Compound & Symmetry & System & Method & Remark & Result \\
\hline
bare, distorted (100) surface of cubic TaN & - & surface Ta atom (bonded to 5 N, and to S of the adsorbate; 0.6 Å below the adsorbate-free surface's top heavy atom) beside intact adsorbed EtSH, adsorbed at an areal density of 0.65/nm² & r2SCAN ΔSCF on r2SCAN+rVV10 geometries & its lab check passed, but had no case like this; the thin slab distorts; the surface is metastable, as it has a lower form; the slab is probably too thin, so it may be 0.4 eV off & XPS chemical shift of Ta 4f7/2 from the substrate component -0.13 eV; initial-state term of ΔEB(Ta 4f7/2) relative to the substrate line -0.23 eV; ΔBE_final(Ta 4f7/2) vs. substrate peak 0.10 eV \\
free-standing (100)-oriented anatase TiO2 film (I41/amd, 8 cation layers thick) & - & 2×1 slab, coverage of 7 H2O per 72 Å² on each face & r2SCAN on r2SCAN+rVV10 geometries & not checked against measurements; these methods wrongly put other TiO2 phases below rutile & excess energy over bulk rutile (space group P42/mnm) and isolated H2O at 0 K -197.0 meV per cation; excess energy of the underlying bulk polymorph over bulk rutile (P42/mnm) -42.5 meV per cation \\
gas-phase dissociative ionization e⁻ + SiMe3Br → SiMe2Br + CH3⁺ + 2 e⁻ & - & - & CCSD(T)//ωB97X-D3(BJ) & not checked against measurements & thermodynamic threshold (T = 0 K) 13.73 eV \\
cubic boron nitride (BN) & No. 216 & substitutional C on the B site (C(B)), neutral charge state, 1 unpaired electron, defect concentration 1 × 10²⁰ cm⁻³ & HSE06 (partly with r2SCAN force constants) + T-matrix and Boltzmann transport & the same calculation in r2SCAN missed its lab check; leaves out scattering by the defect's spin or reorientation & lattice thermal conductivity at 300 K with defect scattering from the mass difference only 902 W/m-K; lattice thermal conductivity at 300 K with defect scattering from force-constant changes only 651 W/m-K \\
α-cristobalite SiO2(101) surface with 4.9 single silanols/nm² & - & etch step (*O)Si(OH)3 + HF(g) → *OH + SiF(OH)3(g) (HF breaking the last Si-O back bond; once the site has reacted with 2 H2O), 1.63 nm² surface cell & r2SCAN+rVV10 & not checked against measurements & initial-state adsorption energy Ead (negative for binding) -0.74 eV; E(separated products) − E(separated reactants) 0.36 eV; ΔE_rxn (separated reactants → separated products, best site found) 0.24 eV; relative energy of the adsorbed product state (separated reactants = 0) -0.89 eV; desorption energy of the gas-phase product 1.25 eV \\
TiSi2(001) (Strukturbericht C54, clean surface) & - & surface Si atom (bonded to Si and 4 Ti, and to O and Mo of the adsorbate; 0.1 Å below the adsorbate-free surface's top heavy atom) beside intact adsorbed MoO2Cl2, adsorbed at an areal density of 0.64/nm² & r2SCAN on r2SCAN+rVV10 geometries & the thin slab distorts; the surface is metastable, as it has a lower form; partly dissociated, with a bond stretched by over 18%; at best metastable, as a reacted form is lower & Bader atomic charge q(Si) in the electronic ground state 0.45 e; atoms-in-molecules (AIM) charge on Si with the core vacancy present and its charge counted -0.23 e \\
a-In-Zn-O (cation ratio In:Zn = 1:3) & - & Zn atom (bonded to 5 O; 2.44 Å from the defect) at interstitial H (charge +1; as a hydroxyl; nearest metals Zn at 2.4 Å, Zn at 2.4 Å, Zn at 2.4 Å, In at 2.5 Å and In at 2.7 Å) & DFT-r2SCAN & not checked against measurements; a learned potential made the glass; without the cell's charged background, about 0.2 eV higher per unit of positive charge; with the core hole its sign may differ & ΔEB(Zn 1s, initial state) with respect to the pristine-film Zn average -0.37 eV; initial-state Zn 1s core-level binding energy shift relative to the same atom in the defect-free structure 0.11 eV \\
tetragonal (P42/nmc) HfO2 co-doped with La on 6.25% and Al on 6.25% of the cation sites, with compensating vacancies on 3.12% of the O sites & - & stress-free, Hf28La2Al2O62 SQS supercell, one configuration & DFT-PBEsol & not checked against measurements; the tetragonal cell is distorted, and is tetragonal only on average & average ion-clamped dielectric constant ε∞ 5.03 \\
zinc selenide (ZnSe) & - & As at an interstitial site (As(i)) & DD-RSH-CAM & a lower state may be missing; a further charge may be stable; this method missed its lab check & lowest stable charge state q -1 e \\
bare Ru(0001) & - & inhibitor layer of chlorotrimethylsilane (bound by SiMe3Cl → SiC3H8Cl* + ½ H2), 1.57 nm² cell & r2SCAN+rVV10 & this method missed its lab check on layers' densities and losses; a denser layer of further products may form; a molecule has in effect broken; another form might fill its gaps & saturation uptake per unit area, until sites run out or further molecules gain over 0.7 eV less than the first 1.9 molecules per nm² \\
stepped Si(001)-(2×1) with nonrebonded SB steps, H-terminated except at the reaction site & - & reaction SiHCl(g) → SiHCl* (addition to dangling bonds; the Si atom bridges the two sites) at two neighbouring atoms of a step's edge (bare Si and bare Si), 4.73 nm² surface cell & rev-vdW-DF2//r2SCAN+rVV10 & not checked against measurements & energy change on going from the separated reactants to the product -3.41 eV \\
monoclinic HfO2(001) film on an amorphous SiO2 substrate & - & Hf atom (bonded to 6 O at 2.00 to 2.18 Å; 2.5 Å from the defect's centre; 1.6 Å into the monoclinic HfO2 from the interface) at an O vacancy (charge 0; 0.2 Å into the monoclinic HfO2 from the interface) in a stack & PBEsol ΔSCF on HSE06 geometries & atoms' shifts narrowly missed their lab check; one small model of the interface; the frozen core made Hf's shifts 21% too large in test molecules & Hf 4f core-level shift relative to the mean binding energy inside the defect-free monoclinic HfO2 -0.06 eV; initial-state part of the Hf 4f XPS chemical shift, measured from the mean line position within the monoclinic HfO2 with the defect absent -0.18 eV; final-state (screening) contribution to the Hf 4f binding-energy shift with respect to the mean peak position inside the monoclinic HfO2 without the defect 0.12 eV \\
antiparallel bilayer of SnSe2 on ZrSe2 in AbC CbA stacking & - & stacking sequence read from the bottom up, capital letters denote anions, lattice-matched by strain & rev-vdW-DF2 & not checked against measurements & Δφ (electrostatic potential in vacuum, above minus below) 72.5 mV \\
NO on clean α-Al2O3(0001) & - & molecular adsorbate, areal density 0.73 nm⁻² & r2SCAN+rVV10 & not checked against measurements & electronic adsorption energy ΔE_ads, exothermic negative -0.66 eV \\
cubic PtAl & No. 198 & Pt-on-Al antisite (Pt(Al)) & DFT-r2SCAN & - & relaxation volume V_rel calculated with a supercell of 216 lattice sites 4.3 Å3; nearest defect atom–Pt distance 2.73 Å; Bader charge of the Pt defect atom -0.65 e \\
a-Si4O5N2 & - & one Kr atom, diffusion bottleneck of a single cell, in an Si6N1O5 ring, centered 1.96 Å from the closest atom of the guest-free glass, closest contact d(Kr–O) = 2.61 Å & r2SCAN on r2SCAN+rVV10 geometries & not checked against measurements; a learned potential made the glass & ETS − E_gas for permeation (TS: highest point of the easiest path through the glass, gas: free-gas reference state) 3.37 eV; diffusion energy barrier ΔE_diff (top of the easiest pathway through the glass, with the lowest-energy site as zero) 3.37 eV \\
elementary step SiH2I2* → SiH2I* + I* on NiSi(111) (Ni/Si termination, Si precoverage 2.6 nm⁻²) & - & surface cell area 1.16 nm² & RPBE//rev-vdW-DF2 & - & reverse Ea relative to isolated adsorbed products 1.42 eV; TS energy vs. gas-phase reactant 0.73 eV \\
cubic titanium nitride (TiN) & No. 225 & V_N–H complex, H coordinated by 6 Ti & PBEsol on rescaled r2SCAN geometries & not checked against measurements & binding energy of interstitial hydrogen to the vacancy excluding ZPE (positive for attraction) 2.79 eV; trapping energy of interstitial hydrogen at the vacancy (positive if trapping is favourable, including r2SCAN zero-point energy) 2.88 eV \\
pristine Co(0001) & - & reaction MoOF4 → MoF4* + O*, 0.84 nm² supercell & RPBE//r2SCAN+rVV10 & not checked against measurements; a structure isn't fully relaxed & energy of the adsorbed products relative to the separated reactants 0.41 eV \\
bare W(110) versus amorphous SiO2 with 4.1 OH per nm² & - & initial uptake of methoxo(methyl)bis(methylcyclopentadienyl)hafnium after the inhibitor (dimethylamino)trimethylsilane (100 Pa; a full layer wherever it stays), precursor at 10 Pa & transition-state theory on r2SCAN+rVV10 (no better than guessing on published processes) & this method missed its lab check on sticking probabilities; first steps on ideal surfaces, not a film's selectivity; one patch of a glass that a learned potential made; the reference surface relaxed to a lower form; the slab has a lower form; this approach missed its lab check on selectivity; uptake on SiO2 is rough; uptake on W(110) is rough & log10(R_W(110)/R_SiO2) for uptake at 150 °C 28.4; log10(R_W(110)/R_SiO2) for uptake at 250 °C 23.0 \\
low-density amorphous InGaZnO4 (5.24 g/cm³) & - & O atom (bonded to 1 In and 2 Ga; 2.97 Å from the defect) at an O vacancy holding one H (charge +1; as H on metal; the missing O was bonded to 2 Ga and 2 Zn; nearest metals Ga at 1.8 Å, Ga at 1.9 Å, Zn at 2.6 Å, Zn at 3.3 Å and Zn at 3.6 Å) & HSE06 on r2SCAN geometries & such values missed their lab check; a learned potential made the glass & ¹⁷O quadrupole coupling C_Q (eQV_zz/h) 5.26 MHz \\
Y-doped polar orthorhombic HfO2 (Pca2₁) with Y on 6.25% of cation sites and charge-compensating vacancies on 1.56% of O sites & - & one Hf30Y2O63 quasi-random supercell as a single-domain (111) film, equibiaxial strain of -2%, Voigt axes set with 1 on the long axis and 3 on the polarization vector counted from the fluorite structure & DFT (LDA) & not checked against measurements & piezoelectric constant e33 -1.78 C m⁻²; piezoelectric constant e31 -0.72 C m⁻²; piezoelectric constant e32 -1.42 C m⁻²; piezoelectric constant e15 -0.03 C m⁻²; piezoelectric constant e24 0.76 C m⁻² \\
C3≡Si• dangling bond near the SiO2/4H-SiC(11-20) interface & - & distance 0.8 Å from interface 1 into 4H-SiC & DFT-r2SCAN & one site in one model; the same calculation in HSE06 failed its lab check & effective Hubbard correlation energy U of the defect at charge 0 1.31 eV \\
N on O's site in amorphous In-Ga oxide (In:Ga = 2:1) & - & at an O site originally bonded to Ga at 1.90 Å, In at 2.14 Å, In at 2.20 Å, In at 2.43 Å & DFT-r2SCAN & a learned potential made the glass; not checked against measurements, and a related check on crystals missed; one site in one model & (+/-) transition level above the valence band 1.03 eV \\